According to r2SCAN meta-GGA, rhombohedral Al2Fe4Ta in R-3m has a magnetic moment of 0.00 μB/atom. According to GGA-PBEsol, trigonal Hf2Lu2N in P-3m1 (compare: mixture) has a V0 (PBEsol) of 19.51 A^3/atom, an E_f (PBEsol) of -0.707 eV atom⁻¹ and a largest magnetic moment on any atom in GGA-PBEsol of 0.00 μ_B. At the an optimally tuned hybrid with spin-orbit coupling level, LiCuAl2S4 in Pc shows a calculated band-gap energy of 4.54 eV. At the HSE06 hybrid DFT level, tetragonal Cr7NiN8 in P4/mmm shows a calculated band-gap energy of 0.00 eV. At the r2SCAN meta-GGA level, triclinic Sc15GdO24 in P1 shows a mass per unit volume of 4.08 g/cc, a formation energy with respect to competing phases of 78 meV atom⁻¹ and a cohesive energy per atom of 7.09 eV atom⁻¹. According to r2SCAN meta-GGA, hexagonal WTaC2 in P63/mmc has a calculated band-gap energy of 0.00 eV. According to r²SCAN+rVV10, Zn2GeTe4 in P-3m1 has a cell volume per atom of 29.1 A^3/atom. At the r2SCAN meta-GGA level, TiPt2Al7 in I4/mmm shows a formation enthalpy of -0.76 eV atom⁻¹.